## alpha-gallium(III) nitride, Si-F pair (Si_Ga–F_i), charge 0, Cs symmetry, local vibrational mode: the 8th highest of 10 found about its light atoms, in a phonon gap
r2SCAN meta-GGA results
remark: further local modes may be missing
angle between the c axis and the displacement of the defect Si atom: 90 deg